SrMnRuGe<sub>2</sub> (space group I-4m2); r2SCAN meta-GGA; ω<sub>p</sub>: 3.52 eV; rms electron group velocity at E<sub>F</sub>: 4.80 ×10⁵ m/s; ρ<sub>0</sub> × λ: 19.7 ×10⁻¹⁶ Ω m²; ω<sub>p</sub>,min: 3.09 eV; largest intraband plasma frequency: 3.72 eV; resistivity scaling figure of merit ρλ for the best axis: 16.8 ×10⁻¹⁶ Ω m²
CaAu2ZnAl (space group I-4m2); r2SCAN meta-GGA; average atomic basin volume of calcium from Bader analysis: 14.2 Å^3; average atomic basin volume of gold from Bader analysis: 30.9 Å^3; average atomic basin volume of zinc from Bader analysis: 15.1 Å^3; average atomic basin volume of aluminum from Bader analysis: 9.4 Å^3
VCr<sub>2</sub>Ir<sub>5</sub> (space group Immm); r2SCAN meta-GGA; log-log slope of magnetic moment versus volume: 1.67; bulk modulus B: 287 GPa
BaSiO<sub>3</sub> (space group P-1); r2SCAN meta-GGA; C11: 113 GPa; C12: 43.3 GPa; C13: 35.7 GPa; C22: 118 GPa; C23: 44.9 GPa; C33: 128 GPa
Na<sub>3</sub>I<sub>2</sub>Br (space group Immm); r²SCAN+rVV10; average QTAIM charge of Na: 0.87 e; average QTAIM charge of I: -0.86 e; average QTAIM charge of Br: -0.89 e
MgIn<sub>3</sub>Ga<sub>2</sub> (space group C2/m); r2SCAN meta-GGA; reflectivity (450 nm): 84 %; reflectivity (550 nm): 83 %; reflectivity (633 nm): 82 %; reflectivity (650 nm): 82 %
Ca<sub>4</sub>Ga<sub>2</sub>Si<sub>5</sub> (space group P2/m); r2SCAN meta-GGA; reflectivity (450 nm): 49 %; reflectivity (550 nm): 49 %; reflectivity (633 nm): 44 %; reflectivity (650 nm): 44 %
Y<sub>4</sub>CrOS<sub>6</sub> (space group Pmn2<sub>1</sub>); r2SCAN meta-GGA; average QTAIM charge of Y: 2.07 e; average QTAIM charge of Cr: 1.18 e; average QTAIM charge of O: -1.45 e; average QTAIM charge of S: -1.33 e
MnNiAu (space group Imm2); r2SCAN meta-GGA; DOS at E<sub>F</sub> with SOC: 0.33 per eV per atom
CrRh5Ir2 (space group I4/mmm); r2SCAN meta-GGA; local magnetic moment on Cr: 2.67 μB; local magnetic moment on Ir: -0.12 μB
Y<sub>4</sub>CSeS<sub>2</sub> (space group P2/m); r2SCAN meta-GGA; wavelength of the reflectance dip: 400 nm; dip reflectance: 18 %
WPt<sub>5</sub>Cu<sub>2</sub> (space group I4/mmm); r2SCAN meta-GGA; resistivity × MFP, worst axis: 12.9 ×10⁻¹⁶ Ω m²